Simulation summary

formula, symmetry, theory, energy of mixing from GaAl3N4 and ScAl3N4 in the Cm structure [meV/atom]
ScGaAl6N8, #1, GGA-PBEsol, 5.653